Simulation summary

Calculations on wakefieldite (yttrium vanadate) with hybrid DFT (HSE06) yield a lattice constant a of 7.122 Å, a lattice constant c of 6.270 Å, a density of 4.258 g/cm³, a mean distance to the nearest neighbour of 1.800 Å and a mean distance from V to its 4 nearest neighbours of 1.698 Å. In experiments on it, a = 7.12, c = 6.29 Å (zircon) and the density is 4.23 g/cm³ (single crystal, 300 K).

With DFT (PBEsol), we obtain for tetragonal Fe9CoPt2 [P4/mmm] a lattice constant a of 4.019 Å and a lattice constant c of 8.944 Å.